Compound & Symmetry & Case & Method & Remark & Result & measured \\
\hline
Al2As2InSb & Imm2 & - & DFT-PBEsol & - & calculated VBM–CBM gap 0.53 eV & - \\
O6PbSr2Zr & Fm-3m & - & TASK & doubtful & hole effective mass (harmonic mean over directions) 0.663 m0 & - \\
LiAgI2O6 & P3 & - & DFT-PBE & doubtful: the cell and its end members may not have kept one structure & ΔH_mix relative to LiIO3 (P63) and AgIO3 (P63) 20.12 meV per atom & - \\
(101) CuAl2-type AgIn2 surface & - & 4.4 Å film & DFT-PBE & doubtful & density of states N(E) averaged over approximately EF ± 0.2 eV 0.561 states/eV per atom & - \\
ScVSi2S2 & P4mm & neutral S vacancy (next to 4 Sc and 1 V), 24-atom cell, from the pure elements & revPBE & doubtful: it includes the strain energy of another functional's geometry & E_form 2.44 eV & - \\
jervisite (NaO6ScSi2) & - & (001)-oriented surface, 5.1 Å film & MACE-MPA-0 (machine-learned potential) & - & specific surface energy 1.29 J m-2 & - \\
O2PbSn & I-4m2 & 2D sheet, 2 layers & rVV10 & - & calculated VBM–CBM gap 1.35 eV & - \\
C5Hf3W3 & Cm & - & DFT-PBEsol & - & heat of formation -0.55 eV atom⁻¹ & - \\
Be4HfSi4Ti3 & P2/m & Y at the Ti position (site 3 of 3), 1 in 6 & DFT-PBE & - & density of states N(E) averaged over approximately EF ± 0.4 eV 0.280 states/eV per atom & - \\
Cu & - & neutral monovacancy, 27-atom cell, from the pure elements & DFT-PBEsol & - & E_form 1.17 eV & Cu (Fm-3m): vacancy formation energy 1.3 eV (monovacancy formation enthalpy, quenching) \\
PbSe & Cmcm & - & rev-vdW-DF2 & - & unit-cell parameter a 4.282 Å; lattice constant b 11.99 Å; lattice parameter c 4.472 Å; density 8.280 g/cm^3; average nearest-neighbor distance 2.846 Å; average interlayer distance d 5.994 Å & PbSe (Fm-3m): density 8.1 g/cm³ (300 K) \\
AsB6P5 & Cm & neutral vacancy on the P sublattice (site 4 of 5), 36-atom cell, from the pure elements & DFT-PBEsol & - & E_form 5.92 eV & - \\